Simulation summary

| crystal | space group | system | method | remark | result |
|---|---|---|---|---|---|
| IrSi | Pnma | H migration by the interstitial mechanism | r2SCAN | not checked against measurements | activation energy for migration along [010] neglecting zero-point energy 0.39 eV; zero-point-corrected activation energy for migration in the [010] direction 0.40 eV |
| Nb-doped 2H-MoS$_2$ (P63/mmc, 12.5% of Mo sites substituted, 2.3×10²¹ cm⁻³) | - | bulk layered compound, periodic impurities in the neutral charge state, lattice vectors from r2SCAN+rVV10 before doping, SOC off | LAK on r2SCAN+rVV10 geometries | not checked against measurements | free-hole density normalized to the dopant density (p/N$_{dop}$) 1 |
| 2 QL α-In$_2$Se$_3$ film (octahedral sides out, tetrahedral sides in) sheared from AcBbA BcCaB to AcBbA CaAbC stacking order | - | 2 GPa out-of-plane compression, bottom-to-top site notation, anions capitalized | r2SCAN+rVV10 | not checked against measurements | magnitude of the electrostatic potential step across a lone α-In2Se3 layer on this lattice 1.364 V |
| bilayer of α-In2Se3-type Ga2S3 (fourfold side down) on α-In2Se3-type Ga2S3 (fourfold side up) with its upper layer shifted 5/12 of the cell's long diagonal from AcBbA AcCbA stacking | - | sites lettered from the bottom, anions in capitals, AcBbA BaAcB is at 1/3 | r2SCAN+rVV10 | not checked against measurements | energy relative to AcBbA BaAcB stacking 7.55 meV per unit cell; vdW gap d$_{vdW}$ (atomic plane to atomic plane) 3.268 Å |
| α-cristobalite SiO$_2$(101) with a single-silanol density of 4.9 nm⁻² | - | band of the O-H stretch of weakly hydrogen-bonded OH bonded to Si (one mode per cell) at the reacting site after the step O-H* + HfCp(NMe2)3 → O-Hf(C5H5)(NMe2)2* + HNMe2, 1.6 nm² surface cell | rev-vdW-DF2 | the product may have lower forms | mean bond length ⟨r⟩ of the stretching bonds 0.978 Å |
| hydrogenated amorphous silicon carbide (SiC:H) with 42% H (modelled as Si40C44H60) | - | reaction Si-H + H2O → Si-OH + H2 of one molecule with one Si-H bond, at one 1.49 Å bond picked for a low transition state, with the attacked Si bonded to H at 1.49, C at 1.85, C at 1.93 and C at 1.97 Å, and the leaving H to 1 Si | r2SCAN+rVV10 | the glass is a bond-switching model | zero-point energy correction to the pre-reaction complex energy (relative to the free gas and the empty glass) 0.08 eV; zero-point energy (ZPE) contribution to the transition state energy, referenced to the isolated molecule and the empty glass -0.03 eV; ZPE correction to the reaction energy (relative to the free gas and the empty glass, by-product removed to the gas phase) -0.14 eV |
| reaction Rh(acac)(CO)2* → Rh(acac)(CO)* + CO* on Rh(211) | - | acac: acetylacetonate | harmonic transition-state theory on RPBE//rev-vdW-DF2 | - | log10(k$_1$/s⁻¹), forward step, T = 200 °C 12.3; log10(k$_1$/s⁻¹), forward step, T = 300 °C 12.5; log10(k$_1$/s⁻¹), forward step, T = 400 °C 12.6; log10 k$_b$ (s⁻¹ per site, unit coverages) at 300 °C 8.5; log10 γ at 300 °C, γ = reaction probability per gas-surface collision 0.0 |
| otherwise clean Si(001)-2×1 | - | band of the antisymmetric Si-H stretch of SiH2 bonded to two Si (one mode per cell) at the reacting site before the step SiH2* → Si* + H2(g) (bridging the two atoms of one dimer (Si and Si)), 2.4 nm² cell | r2SCAN+rVV10 | not checked against measurements; this method's intensities are noisy on Si and Ge, and weak ones by twofold or more | IR intensity per cell with the field normal to the surface 0.2 km/mol |
| gas-phase dissociation GaMe2(O2CH)⁺ → GaMe(O2CH)⁺ + CH3 | - | - | ωB97M-V//ωB97X-D3(BJ) | not checked against measurements | dissociation energy at 0 K 0.76 eV |
| Ca-doped rock-salt MgO (2 Ca replacing Mg in 16 formula units) | - | one quasi-random cell, stress-free, space group Fmmm, pseudocubic axes a ≤ b ≤ c | PBEsol on r2SCAN+rVV10 geometries | this method missed its lab check | clamped-ion permittivity ε$_∞$,a 3.32; bb component of the electronic dielectric tensor 3.32; cc component of the high-frequency dielectric tensor ε$_∞$ 3.31 |
| clean (100) surface of MgO | - | F atom (bonded to Si, and to Mg of the surface; one of 4 alike) of intact adsorbed SiF4, coverage 0.71 × 10¹⁴ cm⁻² | PBEsol ΔSCF on r2SCAN+rVV10 geometries | not checked against measurements | F 1s binding energy shift relative to F bonded to Si in gas-phase SiF$_4$ -3.35 eV |
| amorphous HfO2 with 6.7 OH per nm² | - | O atom (bonded to C and Hf, and to Hf of the surface; accepting an H bond from O; one of 3 alike) of intact adsorbed Hf(OMe)4, coverage 0.84 per nm² | r2SCAN ΔSCF on r2SCAN+rVV10 geometries | not checked against measurements; one small patch, and a learned potential made the glass | O 1s BE shift (ref. O bound to C and Hf in Hf(OMe)4 vapor) -1.07 eV; initial-state part of the O 1s shift (relative to O bonded to C and Hf in gaseous Hf(OMe)4) 0.22 eV; final-state (screening) part of the O 1s shift (relative to O bonded to C and Hf in gaseous Hf(OMe)4) -1.29 eV |